First-principles data

α-cristobalite SiO2(101) with 4.9 single silanols per nm², reaction O-Hf(NEtMe)3* + MeNH2 → O-Hf(NHMe)(NEtMe)2* + HNEtMe (co-reactant's ligand exchange; following O-H* + Hf(NEtMe)4 → O-Hf(NEtMe)3* + HNEtMe; the grafted Hf is bonded to one O and one OH of the surface), 1.63 nm² cell by HSE06-D3(BJ)//r²SCAN+rVV10 (remark: not checked against measurements; includes a rearrangement after desorption; other bonds change too) → desorption energy of the gaseous product -0.48 eV
Cl-terminated Si(100)-(2×1) (one Cl per dimer atom), etch step (*Si)2(*SiCl)SiCl → the surface without it + SiCl2(g) (SiCl2 leaving, with its neighbour's Cl; biaxially strained by -2%), 1.14 nm² cell by rev-vdW-DF2//r²SCAN+rVV10 (remark: r2SCAN+rVV10 missed its lab check on desorption; for the first to leave a perfect terrace; the product is barely a minimum) → desorption energy of the gaseous product 0.52 eV